formula  symmetry  functional  result
monoclinic Pt2CuSe4  P2/m, No. 10  DFT-r2SCAN  Bader partial charge averaged over Cu sites 0.45 e; Bader partial charge averaged over Pt sites 0.17 e; Bader partial charge averaged over Se sites -0.20 e
rhombohedral Mo15Cs2S19  R-3c, No. 167  DFT-r2SCAN  Bader partial charge averaged over Cs sites 0.85 e; Bader partial charge averaged over Mo sites 1.02 e; Bader partial charge averaged over S sites -0.89 e
Cs3Nb5O14  P31m  DFT-r2SCAN  Bader partial charge averaged over Cs sites 0.90 e; Bader partial charge averaged over Nb sites 2.74 e; Bader partial charge averaged over O sites -1.17 e
tetragonal Ga16Fe3Y4  P4/mmm, No. 123  DFT-r2SCAN  Bader partial charge averaged over Y sites 1.54 e; Bader partial charge averaged over Fe sites -0.19 e; Bader partial charge averaged over Ga sites -0.35 e
Ba2RhSn6  P-3m1  DFT-r2SCAN  Bader partial charge averaged over Ba sites 1.20 e; Bader partial charge averaged over Rh sites -0.89 e; Bader partial charge averaged over Sn sites -0.25 e
triclinic Cu3MnSe4O12  P-1, No. 2  r2SCAN+U  Bader partial charge averaged over Cu sites 1.27 e; Bader partial charge averaged over Mn sites 1.59 e; Bader partial charge averaged over Se sites 2.08 e; Bader partial charge averaged over O sites -1.14 e
LaMg2SnGe  I4mm  DFT-r2SCAN  Bader partial charge averaged over La sites 1.43 e; Bader partial charge averaged over Mg sites 1.48 e; Bader partial charge averaged over Sn sites -2.11 e; Bader partial charge averaged over Ge sites -2.28 e
tetragonal Mg4YLa5  P4/mmm, No. 123  DFT-r2SCAN  Bader partial charge averaged over La sites 0.53 e; Bader partial charge averaged over Y sites -0.17 e; Bader partial charge averaged over Mg sites -0.62 e
orthorhombic Mo3Co2Cs2O12  P212121, No. 19  r2SCAN+U  Bader partial charge averaged over Cs sites 0.89 e; Bader partial charge averaged over Co sites 1.53 e; Bader partial charge averaged over Mo sites 2.73 e; Bader partial charge averaged over O sites -1.09 e
hexagonal In4Ag3  P6/mmm, No. 191  DFT-r2SCAN  Bader partial charge averaged over Ag sites -0.21 e; Bader partial charge averaged over In sites 0.16 e
rhombohedral Zn9Ti2Y  R-3m, No. 166  DFT-r2SCAN  Bader partial charge averaged over Y sites 1.62 e; Bader partial charge averaged over Ti sites 1.14 e; Bader partial charge averaged over Zn sites -0.43 e
CuIr2Te4  Fd-3m  DFT-r2SCAN  Bader partial charge averaged over Cu sites 0.19 e; Bader partial charge averaged over Ir sites -0.34 e; Bader partial charge averaged over Te sites 0.12 e